formula & symmetry & system & theory & remark & result \\
\hline
isolated neutral Sc–Y diatomic system & - & different orbitals for different spins, lowest state found & scalar-relativistic CCSD(T) & unlike r2SCAN's & N$_α$ − N$_β$ at R = 0.8 Å 0.00; N$_α$ − N$_β$ at R = 1.6 Å 0.00; N$_α$ − N$_β$ at R = 2.2 Å 0.00 \\
an isolated pair of neutral Si and Y atoms & - & lowest electronic state found & scalar-relativistic r2SCAN & - & E$_{HOMO}$ at R = 0.2 Å -1.47 eV; E$_{HOMO}$ at R = 0.25 Å -5.68 eV; E$_{HOMO}$ at R = 0.3 Å -4.80 eV; E$_{HOMO}$ at R = 0.35 Å -3.94 eV; E$_{HOMO}$ at R = 0.4 Å -3.31 eV; E$_{HOMO}$ at R = 0.45 Å -2.69 eV \\
BCl$_3$ adsorbed on a freestanding MoS$_2$ monolayer with one S vacancy per 16 top-layer S sites & - & molecularly adsorbed at 0.72 per nm² & r2SCAN+rVV10 in VASP & not checked against measurements & E$_{ads}$ (negative for stable adsorption) -0.41 eV \\
In-O bond breaking by H$_3$PO$_4$(aq) in In$_2$O$_3$ modeled as an In(OH)F(H$_2$O)-OIn(OH)$_2$(H$_2$O) cluster & - & 3 added explicit waters, c(etchant) = 1 mol/L, via initial addition of the new group to the metal & ωB97M-V/C-PCM//B3LYP-D4 & this method missed its lab check; the metal has fewer neighbors than in many solids, so may react far more easily than its film; the metal may hold too few waters; ωB97M-V's barriers on metals are below measured ones; forms with a further bridge, which can be much lower, were left out & ΔG‡(25 °C, largest rise from reactants or any earlier minimum) 57.7 kJ/mol; log10 of the per-bond transition state theory rate in s⁻¹ at 25 °C in 1 M etchant 2.7 \\
vacant O site in amorphous Ga–Zn oxide (Ga:Zn = 1:5) & - & model 5 (150 atoms/cell) & HISS + transition-state theory with r2SCAN prefactors & a learned potential made the glass; not checked against measurements & log10 D (cm²/s) at 100 °C, q = +2 -21.5; log10 D (cm²/s) at 200 °C, q = +2 -17.3; log10 D (cm²/s) at 300 °C, q = +2 -14.5; log10 D (cm²/s) at 400 °C, q = +2 -12.6 \\
isolated neutral Fe–Ba diatomic system & - & sign convention: + for a positive Ba end, state: lowest found & scalar-relativistic r2SCAN & - & μ(R = 0.3 Å) 2.62 D; μ(R = 0.35 Å) 0.99 D; μ(R = 0.4 Å) -0.18 D; μ(R = 0.45 Å) 0.06 D; μ(R = 0.5 Å) -0.48 D; μ(R = 0.6 Å) 0.40 D \\
hydroxylated m-ZrO$_2$($\bar{1}$11) with 4.5 bridging OH/nm² & - & MoCl5 adsorbed on a full inhibitor layer of bis(dimethylamino)dimethylsilane (bound by SiMe2(NMe2)2 + H* → SiC4H12N* + C2H7N; 2.3 per nm²), simulation cell cross-section 1.33 nm² & HSE06-D3(BJ)//r2SCAN+rVV10 & not checked against measurements; the reference layer relaxed to a lower form & energy of molecular adsorption, with negative values meaning bound -0.53 eV \\
amorphous In-Zn oxide (In:Zn = 5:1) & - & O atom (bonded to 3 In; 3.40 Å from the defect) at interstitial H (charge -1; as H on metal; nearest metals In at 1.9 Å, In at 2.0 Å, In at 2.7 Å, In at 2.9 Å and In at 3.4 Å) & r²SCAN & such values missed their lab check; a learned potential made the glass; usually not the lowest form at this charge; includes a lasting rearrangement of the glass & nuclear quadrupole coupling constant C_Q of ¹⁷O 5.50 MHz; asymmetry parameter η of the electric field gradient tensor 0.26 \\
a 3-atom W cluster on bare Si(100), with buckled dimers (p(2×2)) & - & lowest flat-lying form & r2SCAN+rVV10 & an atom lies within the surface; the flat form isn't level & shortest intracluster W–W distance 2.46 Å; nearest-neighbor distance to a surface Si atom 2.47 Å; net Bader charge of the cluster 0.88 e; net Hirshfeld spin moment of the cluster 1.5 μB; cluster adhesion energy referenced to the unrelaxed gas-phase cluster in its supported shape (positive means bound) 11.55 eV \\
an isolated pair of neutral H and I atoms & - & lowest electronic state found, relative to the separate atoms & scalar-relativistic CCSD(T) & not checked against measurements & E$_{int}$ at R = 0.25 Å 699.5 eV; E$_{int}$ at R = 0.3 Å 470.1 eV; E$_{int}$ at R = 0.35 Å 324.8 eV; E$_{int}$ at R = 0.4 Å 231.0 eV; E$_{int}$ at R = 0.45 Å 168.9 eV; E$_{int}$ at R = 0.5 Å 126.7 eV \\
one extra H2O molecule (intact or dissociated into two OH groups) in low-density a-InGaZnO$_4$ (5.53 g/cm³) & - & mean over sites beside voids, Fermi level at the conduction band minimum, against water vapour & HSE06 (relaxed in HSE06) & a learned potential made the glass; not checked against measurements, and a related check on crystals missed; without dispersion & formation energy (charge 0, as two hydroxyls) -1.07 eV; formation energy (charge 0, as a whole molecule) -0.70 eV \\
missing O atom near the interface of amorphous Al$_2$O$_3$ with amorphous In$_3$GaZn$_2$O$_8$ & - & 5.4 Å deep in a-In$_3$GaZn$_2$O$_8$ from interface 1, bonded to 3 In and 1 Zn, for E$_F$ at the valence band edge of a-In$_3$GaZn$_2$O$_8$ and O$_2$ molecules as the reservoir & HSE & one site in one model; a charge may be bound only by the small cell; not checked against measurements & formation energy for a defect charge of +1 1.14 eV \\
ZrCuSn & Pnma & r2SCAN structure, axes b < a < c & r2SCAN+SOC & - & areal ballistic conductance for transport normal to the (111) plane 0.339 ×10¹⁵ S/m² \\
non-crystalline Al$_2$SiO$_5$ & - & reaction Al-O + HF → Al-F + H-O of one molecule with one Al-O bond, one typical site: 1.8 Å bond, attacked Al with 4 O neighbors, leaving O with 1 Si and 2 Al neighbors, angles to the bond 92° and 138° & PBE0-D3(BJ) on r2SCAN+rVV10 geometries & barely checked against measurements; a learned potential made the glass; other bonds change too; probably about 0.2 eV too low, to judge by coupled cluster on molecules; the search is unsure in glasses with a metal & saddle-point energy (isolated molecule + pristine glass taken as zero) 1.26 eV; barrier to reaction from the molecule's energetically most favourable state beside the bond 0.51 eV \\
pristine Ru(0001) & - & Cl atom (bonded to Ta, and to Ru of the surface; one of 2 alike) of intact adsorbed TaCl5, θ = 0.99 nm⁻² & r2SCAN+rVV10 & - & internuclear distance of the chlorine-tantalum bond 2.39 Å; Cl–Ru bond length to the surface 2.44 Å; height z (z = 0 at the top heavy atom of the adsorbate-free surface) 2.5 Å \\
reaction SiOBr⁺(g) → SiO(g) + Br⁺(g) & - & - & ωB97M-V//ωB97X-D3(BJ) & not checked against measurements & dissociation energy D_0 3.70 eV \\